BEEF-vdW predicts that an oxygen substitutional on nitrogen (site 1 of 2) in Hf8C3As2N3 [No. 164] (11.1% O-doped) has a density of states within about 0.4 eV of the Fermi energy of 0.234 states/eV per atom.
r2SCAN meta-GGA gives a chromium substitutional on iron (site 2 of 4) in Fe13Ge3 [No. 221] (substitution level 1/26) (remark: doubtful) a density of states within about 0.4 eV of the Fermi energy of 0.709 states/eV per atom, a spin polarization near the Fermi level of -48.28 %, a total spin moment per cell of 60.05 μB and a max. atomic spin moment ms of 2.854 μB.